Simulation summary

Sn diffusion along the Σ3 (111)[1-10] symmetric tilt grain boundary in bcc Mo | r2SCAN (remark: this method missed its lab check) | energy of the substitutional Sn above the most stable state of Sn there: 0.00 eV | energy of the pair of substitutional Sn and a vacancy on Mo sites above the most stable state of Sn there: 1.05 eV | energy of the Sn interstitial or interstitialcy above the most stable state of Sn there: 1.11 eV